Calculated properties

r2SCAN+rVV10 gives Sn2WMoTe8 (P3m1) a mean density of states in a window of roughly ±0.4 eV centred on E_F of 0.351 states/eV per atom.
TM predicts that monoclinic ZrWSn2S8 (C2/m) has a mean density of states in a window of roughly ±0.4 eV centred on E_F of 0.377 states/eV per atom.
r2SCAN gives tetragonal Mn2FeCoAl8 (I4/mmm) a mean density of states in a window of roughly ±0.4 eV centred on E_F of 0.299 states/eV per atom, a spin polarization near the Fermi level of -17.13 % and a maximum spin magnetic moment on a single atom of 2.887 Bohr magnetons.
rev-vdW-DF2 gives Sn2Ge3 (R3m) a mean density of states in a window of roughly ±0.4 eV centred on E_F of 0.104 states/eV per atom.